Calculated properties

We ran r2SCAN on C on O's site with added F near the interface of amorphous SiO2 on amorphous InGaZnO4 (5.4 Å into the amorphous InGaZnO4 from interface 1) (remark: one site in one model; includes a wider rearrangement of the stack; a lower state of another sort isn't counted; an unsure charge correction; not checked against measurements) and found that its EB, positive when bound, relative to interstitial F 5.1 Å deep in amorphous InGaZnO4, EF = E_VBM of amorphous InGaZnO4 is 3.03 eV and its F dissociation energy to interstitial F 5.1 Å into a-InGaZnO4, EF at mid-gap of a-InGaZnO4 is 3.03 eV.